Computed values

* Ba3LaS4 in Cmmm, orthorhombic: r2SCAN+rVV10 mean Ba Bader volume 27.5 Å^3, mean La Bader volume 23.3 Å^3, mean S Bader volume 34.1 Å^3
* Cs3Rb2OsO6 in C2/m: r2SCAN 2p orbital population per O atom (occupied states) 5.0, VBM-referenced center of mass of the occupied O 2p partial DOS -3.29 eV